Calculated properties

| Formula | Symmetry | System | Theory | RPA adsorption energy of CO [eV] |
|---|---|---|---|---|
| Li2Pt(10-10) | P6/mmm, hexagonal | sites: 1 | RPA, on RPBE's structures | -1.37 |
| Ni7InAs2 | I4/mmm | (001) surface | RPA, on RPBE's structures | -1.84 |
| ZrNb2C2 | Immm | (011) surface | RPA, on RPBE's structures | -2.04 |
| AuCd-type MoIr(100) | - | - | RPA, on RPBE's structures | -1.63 |
| RuOs | P-6m2 | (0001) surface | RPA, on RPBE's structures | -1.63 |
| YRh5(11-21) | P6/mmm, hexagonal | - | RPA, on RPBE's structures | -2.02 |
| chalcopyrite CuGaTe2 | I-42d | (110) surface, sites: 1 | RPA, on RPBE's structures | -0.41 |
| TiNiP2(001) | Pnma, orthorhombic | - | RPA, on RPBE's structures | -0.62 |